With r²SCAN + harmonic transition-state theory, we obtain for a regular In-O bond near the interface of Al2O3 on cation-terminated In0.5Ga0.5As(001) (0.5 Å into the amorphous Al2O3 from interface 1, the upper cation-terminated (001) face of In0.5Ga0.5As against Al2O3, total charge 0, reaction: among the atoms of In-O + H2, a step that breaks As-In, As-In, Ga-O, In-O and H-H and forms In-O, In-O, Ga-H and O-H) (remark: one path at one site in one model; a more direct path may be much lower; only H's modes are counted; no tunnelling; not checked against measurements) a H/D KIE for the forward step at 125 °C of 2.6 and a H/D KIE for the forward step at 400 °C of 2.2.

Calculations on a normal Si-O bond close to the 4H-SiC(112̄0)/SiO₂ interface (0.2 Å into the 4H-SiC from interface 1, total charge 0, reaction: Si-O + H2O → Si-OH + H-O) with r²SCAN + harmonic transition-state theory (remark: one path at one site in one model; may include a change elsewhere in the stack; only H's modes are counted, with one too many at the saddle; no tunnelling; not checked against measurements) yield a H/D KIE for the forward step at 125 °C of 1.1 and a H/D KIE for the forward step at 400 °C of 1.1.

Calculations on an O dangling bond (backed by one Si) near the interface of amorphous SiO2 on monolayer MoS2 (1.6 Å into the amorphous SiO2 from interface 1, total charge 0, reaction: O-H + H′2 → O-H′ + HH′) with r²SCAN+rVV10 + harmonic transition-state theory (remark: one path at one site in one model; only H's modes are counted; no tunnelling; the same calculation in HSE06 missed its lab check) yield a H/D KIE for the forward step at 125 °C of 3.0, a H/D KIE for the forward step at 400 °C of 2.7, a ratio of reverse rate constants for H and D, kr(H)/kr(D), at 125 °C of 3.0 and a ratio of reverse rate constants for H and D, kr(H)/kr(D), at 400 °C of 2.7.

With r²SCAN + harmonic transition-state theory, we obtain for oxygen vacancy near the Al₂O₃/Si(001) interface (0.5 Å into the amorphous Al2O3 from interface 2, the lower (001) face of Si against Al2O3, total charge +1, reaction: H in the O vacancy → the vacancy + H on a nearby anion) (remark: one path at one site in one model; only H's modes are counted; no tunnelling; not checked against measurements) a H/D KIE for the forward step at 125 °C of 1.9 and a H/D KIE for the forward step at 400 °C of 1.6.